Calculated properties

## monoclinic Cu2Mg2Ca in No. 12
r²SCAN+D3(BJ) results
near-Fermi-level density of states (DOS, window half-width ≈ 0.2 eV): 0.411 states/eV per atom